DFT results

Calculations on the reaction O-Si(nPr)Cl2* + H → O-SiCl2* + C3H8 (ligand's removal by a hydrogen atom; following O-H* + Si(nPr)Cl3 → O-Si(nPr)Cl2* + HCl; the grafted Si is bonded to one O of the surface) on hydroxylated α-cristobalite SiO2(101) with 4.9 single silanols per nm² (1.63 nm² surface cell) with RPBE//r2SCAN+rVV10 (remark: not checked against measurements) yield an adsorption energy of the reactant before it reacts (negative values mean binding) of 0.10 eV, an energy of the separated products relative to the separated reactants of -1.12 eV, an E_rxn with the gaseous product still adsorbed, relative to the separated reactants of -0.85 eV and a desorption energy of the gas-phase product of -0.27 eV.

Calculations on the aqueous oxidation of the Si-H bond of SiH(SiH3)2-H (a cluster model of silicon) by HO2⁻ (3 further explicit waters, etchant at 1 mol/L, multistep oxidation) with ωB97M-V/C-PCM//B3LYP-D4 (remark: this method missed its lab check; probably too high, as this functional overestimates saddles with a long O-O bond) yield a free energy of the second transition state (H–O bond forming, Si–H and O–O bonds breaking, hydrogen transfer) with respect to the isolated reactants at 25 °C of 78.6 kJ mol⁻¹.

Calculations on interstitial H adjacent to interstitial F in wurtzite GaN (charge 0, atom: Ga with 3 N at 1.91 to 1.93 Å and 1 F at 1.94 Å, 1.9 Å from the defect) with PBEsol ΔSCF on r2SCAN geometries (remark: such values missed their lab check, which had only other elements) yield a ΔEB(Ga 2p) relative to the perfect crystal of 0.57 eV.

With r2SCAN+rVV10, we obtain for Ca-doped tetragonal (P42/nmc) Hf0.5Zr0.5O2 with Ca on 3.12% of cation sites and compensating vacancies on 1.56% of O sites (0 GPa, Zr16Hf15CaO63 quasirandom supercell, single configuration) a volume per cation site of 33.34 Å^3.

Calculations on Sn on Zn's site with added H near the interface of amorphous Al2O3 on amorphous InGaZn4O7 (0.3 Å into the amorphous InGaZn4O7 from interface 1) with DFT-r2SCAN (remark: one site in one model; not checked against measurements) yield an energy released on binding a free H atom, with the defect in charge state +2 both before and after of 2.37 eV, an energy released on binding a free H atom, with the defect in charge state +1 both before and after of 3.58 eV and a H binding energy with EF at the conduction band edge of a-InGaZn4O7 (free-atom reference, positive = bound) of 3.05 eV.

With rev-vdW-DF2//r2SCAN+rVV10, we obtain for the reaction H2(g) → H* + H* (dissociative adsorption; H goes to the In adatom and H to the In rest atom) at an adatom and the nearest rest atom (bare In and bare In) on clean InN(0001)-2×2 with In adatoms (1.30 nm² cell) (remark: not checked against measurements; its electronic state is in doubt) an adsorption energy of the reactant before it reacts (negative values mean binding) of -0.07 eV.

Calculations on polar orthorhombic ZrO2 (space group 29) with cation-site Y at 6.25% and compensating O vacancies on 1.56% of the O sublattice ((111)-oriented film at +2% biaxial strain, single Zr30Y2O63 special quasirandom structure, lowest unconstrained polarization-switching path found for 32 formula units) with r2SCAN+rVV10 yield a volume per cation site (TS) of 34.86 Å^3 and a computed energy band gap (at the transition state) of 3.97 eV.

Calculations on CH3C* → CH3* + C* on Mo(321) with harmonic transition-state theory on rev-vdW-DF2 (remark: this method missed its lab check on barriers) yield a decadic logarithm of the forward rate coefficient in s⁻¹ at 200 °C of 2.2, a decadic logarithm of the forward rate coefficient in s⁻¹ at 300 °C of 4.2, a decadic logarithm of the forward rate coefficient in s⁻¹ at 400 °C of 5.6 and a base-10 logarithm of the per-site reverse rate constant in s⁻¹ at 300 °C and unit coverages of 0.9.

Calculations on the reaction Ir(C2H4)2(acac)* + O* → Ir(CH3C(O)CC(CH3)O)(C2H4)2* + OH* on Ir(111) (acac: acetylacetonate) with harmonic transition-state theory on r2SCAN+rVV10//rev-vdW-DF2 (remark: the same calculation in rev-vdW-DF2 missed its lab check on barriers; the barrier may be too low, as DFT didn't follow the whole path) yield a log10 of the forward rate constant in site⁻¹ s⁻¹ at 200 °C and unit coverages of -1.5, a log10 of the forward rate constant in site⁻¹ s⁻¹ at 300 °C and unit coverages of 1.2, a log10 of the forward rate constant in site⁻¹ s⁻¹ at 400 °C and unit coverages of 3.0 and a base-10 logarithm of the per-site reverse rate constant in s⁻¹ at 300 °C and unit coverages of -1.7.

Calculations on one Li atom on free-standing monolayer 1H-NbS2 with two S vacancies, one in each face and as close as they can be with RPBE on rev-vdW-DF2 geometries (remark: the same calculation in r2SCAN+rVV10 missed its lab check) yield a transition-state energy for penetration relative to the free atom of -0.71 eV and an energy difference between the penetration transition state and an adatom on the pristine sheet, positive if the transition state is higher of 2.72 eV.

With r2SCAN+rVV10 on r2SCAN geometries, we obtain for one impact of a neutral 25 eV Ar atom on initially bare Si(100), with buckled dimers (p(2×2)), after adding 10.2 Cl per nm² (incident along the normal, on a line that passes 1.95 Å from Cl 1.1 Å below the top and 1.75 Å from Si 4.3 Å below the top, slab at 0 K, at the moment of the greatest force on the projectile) (remark: not checked against measurements; one trajectory, not a mean) a P.E. w.r.t. the resting slab and a non-interacting projectile of 13.62 eV.

Calculations on an O atom (bonded to 2 Ga and 2 Zn; 3.36 Å from the defect) at interstitial H (charge -1; as H on metal; nearest metals In at 1.9 Å, In at 2.0 Å, Zn at 2.8 Å, In at 2.9 Å and Ga at 3.2 Å) in amorphous phase of In-Ga-Zn-O with 1:4:1 cation stoichiometry with DFT-r2SCAN (remark: not checked against measurements; a learned potential made the glass; usually not the lowest form at this charge; without the cell's charged background, about 0.2 eV higher per unit of positive charge; with the core hole its sign may differ) yield an initial-state O 1s core-level binding energy shift relative to the O average in the defect-free film of 0.28 eV and an O 1s BE shift (initial state only, same atom, defective minus pristine) of -0.35 eV.

With DFT-r2SCAN, we obtain for Ru2Si (Pnma) (remark: not checked against measurements) an open-sheet share of the Fermi surface area of 94 %, a closed hole pocket share of the Fermi surface area of 4 % and a closed electron pocket share of the Fermi surface area of 1 %.

Calculations on the surface reaction Ru(C2H5)Cl(CO)3_ads → RuCl(CO)3_ads + C2H5_ads over Ru(0001) with harmonic transition-state theory on RPBE//rev-vdW-DF2 (remark: only an estimate, as no saddle converged) yield a base-10 logarithm of the per-site reverse rate constant in s⁻¹ at 300 °C and unit coverages of -3.2.

Calculations on the reaction Ni(acac)2* → Ni(acac)* + acac* on Al/Ni-terminated NiAl(110) precovered with 2.4 CH3 per nm² (1.64 nm² cell, acac: acetylacetonate) with harmonic transition-state theory on RPBE//rev-vdW-DF2 (remark: any barrier to entering the layer is left out; only an estimate, as no saddle converged; may be too fast, as any rise to the separated fragments isn't counted) yield a log10 of the reactive sticking coefficient at 300 °C, neglecting site blocking by the layer of -17.9.

With DFT-HSE06, we obtain for Se-site I in free-standing InSe single layer (remark: depends on the cell's size; not checked against measurements) a formation energy of the neutral defect relative to solid I and solid Se of 1.60 eV.

With HSE06 ΔSCF on r2SCAN geometries, we obtain for interstitial Co in alpha-Al2O3 (charge +3, atom: O with 1 Co at 1.88 Å and 4 Al at 1.90 to 2.15 Å, 1.9 Å from the defect) (remark: such values missed their lab check) a ΔEB(O 1s) relative to the perfect crystal of 1.97 eV.

With RPBE//r2SCAN+rVV10, we obtain for the reaction N-H* + Sn(NMe2)4 → N-Sn(NMe2)3* + HNMe2 (first ligand exchange) on β-Si3N4(0001) bearing 6.0 NH2 groups and 6.0 NH groups per nm² (1.50 nm² surface cell) (remark: r2SCAN+rVV10 missed its lab check on barriers; a higher saddle may lie on the way; includes a rearrangement after desorption) an overall energy barrier including desorption (largest rise from any state to a later one) of 2.13 eV.

Calculations on the gas-phase reaction BCl3 + H2O → BCl2(OH) + HCl with PBE0-D3(BJ) yield a transition-state imaginary wavenumber (magnitude) of 1034 1/cm, a transition-state O-H bond length (bond being broken) of 1.241 Å, a transition-state B-Cl bond length (bond being broken) of 2.249 Å, a length of the incipient Cl-H bond at the first-order saddle point of 1.527 Å and a length of the incipient B-O bond at the first-order saddle point of 1.478 Å.

Calculations on Ga5Pd13 (C2/m, #12) (r2SCAN-relaxed structure, b < c < a) with HSE06 + Boltzmann transport with a constant relaxation time (remark: the same calculation in r2SCAN missed its lab check on Hall coefficients for a constant mean free path) yield an ordinary Hall coefficient R0 in the weak-field limit at 295 K, averaged over directions (negative for electron-like carriers) of -1.61 ×10⁻¹⁰ m³/C.

Calculations on an O atom (bonded to 3 In; to 4 In without the defect; 2.93 Å from the defect) at an O vacancy holding one H (charge +1; as H on metal; the missing O was bonded to 2 In and 1 Ga; nearest metals Ga at 1.8 Å, In at 2.3 Å, In at 2.4 Å, Ga at 3.3 Å and In at 3.4 Å) in low-density amorphous structure of InGaZnO4 at 5.24 grams per cubic centimetre with DFT-r2SCAN (remark: such values missed their lab check; a learned potential made the glass) yield a ¹⁷O quadrupolar coupling constant C_Q of 4.02 MHz and an asymmetry ηQ of the quadrupole coupling tensor of 0.59.

Calculations on a parallel bilayer of HfSe2 on ZrSe2 midway between AbC AbC and AbC BcA stacking (site letters run upward, cations lowercase and anions uppercase, layers constrained to equal in-plane lattice constants) with optB86b-vdW (remark: not checked against measurements; sensitive to the choice of valence shells) yield an energy difference ΔE from the AbC AbC configuration of 32.70 meV per unit cell and an interlayer gap Δz between the interfacial atomic planes of 3.179 Å.

With r2SCAN-D4//ωB97X-D3(BJ), we obtain for gaseous Fe(CO) (name: carbonyliron) (remark: not checked against measurements) a vertical electron detachment energy of the anion of 1.10 eV.

With transition-state theory with Eckart tunneling on r2SCAN-D4//ωB97X-D3(BJ), we obtain for the vapor-phase abstraction reaction of IrCl3 with hydrogen atoms producing IrCl2 and HCl (remark: not checked against measurements; in ωB97M-V at 300 °C it's limited by collisions, so only an upper bound; overstated, as the saddle lies below the reactants; strong spin-orbit coupling is left out) a log10 k at 100 °C (high-pressure limit, k in cm³ molecule⁻¹ s⁻¹) of -8.7, a log10 k at 200 °C (high-pressure limit, k in cm³ molecule⁻¹ s⁻¹) of -8.6, a log10 k at 300 °C (high-pressure limit, k in cm³ molecule⁻¹ s⁻¹) of -8.6 and a log10 k at 400 °C (high-pressure limit, k in cm³ molecule⁻¹ s⁻¹) of -8.5.

With DFT-r2SCAN, we obtain for the (10-14) twin boundary in TaN of WC structure type (remark: not checked against measurements) a W_sep (perfect crystal, cleaved on the boundary planes) of 7.70 J/m^2.

With r2SCAN on r2SCAN+rVV10 geometries, we obtain for a surface W atom (bonded to 10 W, and to C of the adsorbate; level with the adsorbate-free surface's top heavy atom; one of 3 alike) beside intact adsorbed CO on clean W(110) surface (adsorbed at a surface density of 0.88 × 10¹⁴ per cm²) a W Bader charge (ground state) of 0.10 e, a W Bader charge (core-hole state, incl. hole charge) of -0.47 e and a highest minus lowest initial-state W 4f7/2 core-level shift (CLS) among like atoms of 0.18 eV.

With DFT-r2SCAN, we obtain for the C_i-O_i defect pair in Cu (Fm-3m, #225) (3.75 Å pair in a 108-site cell, first shells of 6 Cu for C and 6 Cu for O, 1 host atom common to both) a V_rel(pair) − ΣV_rel(isolated defects) of 0.2 Å^3, a largest displacement among the host lattice atoms of 0.24 Å, a net Bader charge of carbon of -0.93 e, a shortest C-Cu interatomic distance of 1.85 Å, a net Bader charge of oxygen of -1.15 e and a shortest O-Cu interatomic distance of 1.89 Å.

Calculations on wurtzite ZnO containing 75 at.% magnesium relative to total cations (0 GPa, Mg36Zn12O48 quasirandom supercell, single configuration) with DFT-r2SCAN (remark: not checked against measurements) yield an a-axis length of 3.268 Å and a cell length c of 5.105 Å.

Calculations on interstitial H adjacent to a F-for-O substitution in baddeleyite-type HfO2 (O site with Hf coordination number 4 and average bond distance 2.20 Å, supercell moment 1 μB for charge -1, 0 μB for charge -2, metastable atomic arrangement for charge -1) with DFT-r2SCAN (remark: it has rearranged away from the named sites; one charge is never the lowest (negative U); from an extrapolated curve; such barriers missed their lab check, and real ones can be far lower) yield a nonradiative electron capture barrier in the Marcus approximation, charge state -1 before capture of 0.13 eV.

Calculations on SiH2OC(CH3)(CHC(CH3)(O))* → SiHOC(CH3)(CHC(CH3)(O))* + H* on Co/Si-terminated CoSi(100) with harmonic transition-state theory on r2SCAN+rVV10//rev-vdW-DF2 (remark: the same calculation in rev-vdW-DF2 missed its lab check on barriers; the slab's lower magnetic state isn't used) yield a decadic logarithm of the forward rate coefficient in s⁻¹ at 200 °C of 8.9, a decadic logarithm of the forward rate coefficient in s⁻¹ at 300 °C of 9.8 and a decadic logarithm of the forward rate coefficient in s⁻¹ at 400 °C of 10.4.

Calculations on the reaction Ti(CH3)Cp2* → Ti(CH3)(Cp)* + (Cp)* on Si-terminated C54-TiSi2(111) with harmonic transition-state theory on optB88-vdW//rev-vdW-DF2 (remark: the same calculation in rev-vdW-DF2 missed its lab check on barriers; the surface itself rearranges; a much lower path may exist; DFT didn't follow the whole path) yield a base-10 logarithm of the per-site reverse rate constant in s⁻¹ at 300 °C and unit coverages of 2.9.

With ωB97M-V//ωB97X-D3(BJ), we obtain for Cl⁻ formation from gaseous NbCl5 by electron-induced ion-pair dissociation, leaving NbCl4⁺ (remark: not checked against measurements) a 0 K thermochemical threshold energy of 7.07 eV.